the gas-phase reaction Re(CF3)(CO)5 → Re(CO)5 + CF3 was studied in a collision-limit estimate on r²SCAN-D4//PBE0-D3(BJ) (remark: not checked against measurements), where its maximum possible log10 k∞ at 200 °C, k∞ in s⁻¹ equals -8.8, its maximum possible log10 k∞ at 300 °C, k∞ in s⁻¹ equals -4.0 and its maximum possible log10 k∞ at 400 °C, k∞ in s⁻¹ equals -0.6.

A surface Al atom (bonded to 12 Al; 2.3 Å below the surface's top heavy atom; one of 16 alike) of adsorbate-free Al (111) facet was studied in r²SCAN ΔSCF on r²SCAN+rVV10 geometries (remark: its lab check passed, but had no case like this), where its binding energy Eb of the aluminum 2p3/2 level with respect to the Fermi energy after calibration to one experimental line equals 72.63 eV, its ΔEB(Al 2p3/2) relative to the substrate line equals -0.02 eV, its initial-state contribution to the Al 2p3/2 core-level shift relative to the substrate peak equals -0.04 eV and its screening component of the substrate-referenced aluminum 2p3/2 binding-energy shift equals 0.02 eV.

Within PBEsol, wz-Zn0.67Mg0.33O with a cation-site Ca concentration of 8.33% (zero external stress, random alloy modelled by one Zn28Mg16Ca4O48 SQS) (remark: not checked against measurements) is found to have a basal-plane static dielectric constant at fixed strain of 7.90 and an ε33^S (static) of 9.20.

perovskite SrHfO3 with 1 Sc for Hf and 1 interstitial H in 8 formula units (lowest arrangement found, stress-free, space group P1, pseudocubic axes a ≤ b ≤ c) was studied in r²SCAN+rVV10 (remark: this method missed its lab check), where its soft-mode wavenumber along a equals 225 1/cm, its polar soft-mode frequency ωSM along b equals 243 1/cm, its soft phonon frequency for polarization along c equals 131 1/cm, its soft-mode dielectric strength normalised to the sum over all polar phonons (E ∥ a) equals 0.17, its proportion of the ionic dielectric response along b arising from the soft phonon equals 0.12 and its proportion of the ionic dielectric response along c arising from the soft phonon equals 0.10.